DFT results

PtSi [Pnma], glide by [010] on the (001) slip plane, cut between planes with d = 0.98 Å, axes chosen so that c > a > b by RPBE on r2SCAN geometries (remark: not checked against measurements) => unstable SFE with out-of-plane relaxation only 1403 mJ/m²
β-Si3N4(0001) surface with 6.0 NH2 and 6.0 NH groups per nm², C atom (in C9H17N2Zr; bonded to 3 H and N; one of 4 alike) of the adsorbed product of the step N-H* + ZrCp(NMe2)3 → N-Zr(C5H5)(NMe2)2* + HNMe2, coverage 0.67 × 10¹⁴ cm⁻² by PBEsol ΔSCF on r2SCAN+rVV10 geometries (remark: not checked against measurements; the product may have lower forms) => C 1s core-level shift relative to C bonded to 3 H and N in gas-phase ZrCp(NMe2)3 -1.15 eV
*SiH3 → *SiH2 + *H over Mo(111) by harmonic transition-state theory on rev-vdW-DF2 (remark: this method missed its lab check on barriers) => decadic logarithm of the forward rate coefficient in s⁻¹ at 200 °C 10.8, decadic logarithm of the forward rate coefficient in s⁻¹ at 300 °C 11.3, decadic logarithm of the forward rate coefficient in s⁻¹ at 400 °C 11.6, log10 k_b (s⁻¹ per site, unit coverages) at 300 °C 8.6
hydroxylated rutile SnO2(110), with 4.7 terminal OH and 4.7 bridging OH per nm², after adsorbing 4.7 HCl per nm², removal of one surface atom as H2O(g), surface area of 1.29 nm² per cell by r2SCAN+rVV10 (remark: not checked against measurements; an upper bound; sensitive to the slab's thickness) => minimum removal energy over the sites sampled, any ligands coming from the surface 0.89 eV
third transition state in the aqueous cleavage of the Si-Ge bond of Si(OH)3-GeH3 (a cluster model of SiGe) by F⁻, 3 further explicit waters, etchant at 1 mol/L, associative path; at this point: H transfer by B3LYP-D4/C-PCM => Si–Ge_LG distance (LG: leaving group) 4.102 Å, imag. freq. (abs. value) 1344 cm⁻¹
α-In2Se3 bilayer with inward-facing fourfold-coordinated sides along the AcBbA BcCaB → AcBbA CaAbC sliding path, in-plane lattice strained +4% along both axes, site letters run upward, cations lowercase and anions uppercase by optB86b-vdW (remark: the same calculation in r2SCAN+rVV10 missed its lab check; sensitive to the choice of valence shells) => shear soliton width (Frenkel-Kontorova model) 2.78 nm
Sr-doped tetragonal (P42/nmc) Hf0.5Zr0.5O2 with Sr on 3.12% of cation sites and compensating vacancies on 1.56% of O sites, in-plane lattice fixed to the polar phase's (111) plane at +1% biaxial strain, most stable orientation of this phase, one Zr16Hf15SrO63 special quasirandom structure by r²SCAN (remark: the same calculation in r2SCAN+rVV10 missed its lab check; the tetragonal cell is distorted, and is tetragonal only on average) => average low-frequency dielectric constant at constant strain 42.9, clamped static out-of-plane κ for a fourfold axis about 55° to the film normal 41.6, lowest principal clamped static permittivity ε^S 20.9, intermediate principal clamped static permittivity ε^S 52.8, largest principal low-frequency dielectric constant, clamped (fixed strain) 55.2
gaseous Sc(NH2)3, name: triamidoscandium by binary-encounter-Bethe (BEB) theory on Hartree-Fock orbitals with an ωB97M-V threshold (remark: not checked against measurements; Hartree-Fock's electronic state may differ from DFT's) => total EI cross section (10 eV) 0.148 Å², total EI cross section (12 eV) 0.917 Å², total EI cross section (15 eV) 2.24 Å², total EI cross section (20 eV) 4.76 Å², total EI cross section (30 eV) 8.12 Å², total EI cross section (50 eV) 10.9 Å²
rutile GeO2 [P42/mnm], Cl interstitial (Cl_i) by G0W0 from r2SCAN + r2SCAN relaxation energies (remark: a lower state may be missing; an unsure finite-size correction; a charge may not be stable; the host's gap may be too narrow; not converged with the cell's size; not checked against measurements) => (+3/+2) triple donor level above the valence band 1.49 eV
reaction Ta(N(CH3)2)2(NH)* → Ta(N(CH3)2)2N* + H* on N-terminated ε-TaN(10-11) by harmonic transition-state theory on r2SCAN+rVV10//rev-vdW-DF2 (remark: the same calculation in rev-vdW-DF2 missed its lab check on barriers) => decadic logarithm of the forward rate coefficient in s⁻¹ at 200 °C 4.0, decadic logarithm of the forward rate coefficient in s⁻¹ at 300 °C 5.5, decadic logarithm of the forward rate coefficient in s⁻¹ at 400 °C 6.6, log10 k_b (s⁻¹ per site, unit coverages) at 300 °C -2.4
reaction Mo((CH3)3CNH)((CH3)3CN)(NH3)* → Mo((CH3)3CN)(NH3)* + (CH3)3CNH* on Mo/N-terminated β-Mo2N(001) by optB88-vdW//rev-vdW-DF2 (remark: this method puts whole depositions too far uphill; the program warned about an electronic state) => ΔE_rxn (species adsorbed separately) 0.74 eV
bare Rh(111), F atom (bonded to S; one of 2 alike) of intact adsorbed SF4, coverage 1.01 per nm² by r2SCAN on r2SCAN+rVV10 geometries => ground-state q_Bader(F) -0.64 e, QTAIM charge of F in the presence of the core hole, including the hole's charge 0.01 e, change in adsorbate Bader electron population from the ground state to the core-hole state (overestimates electron transfer) 0.71